Calculated properties

| Compound | Symmetry | Method | Result |
|---|---|---|---|
| HfPt<sub>5</sub>Zn<sub>2</sub> | I4/mmm | r²SCAN | states at the Fermi level per eV per atom of its element (Hf 5d) 0.30; states at the Fermi level per eV per atom of its element (Pt 5d) 0.30; states at the Fermi level per eV per atom of its element (Zn 3d) 0.010 |
| S<sub>4</sub>Sn<sub>3</sub> | R-3m | r2SCAN+rVV10 | states at the Fermi level per eV per atom of its element (Sn 5s) 0.20; states at the Fermi level per eV per atom of its element (Sn 5p) 0.077; states at the Fermi level per eV per atom of its element (S 3p) 0.26 |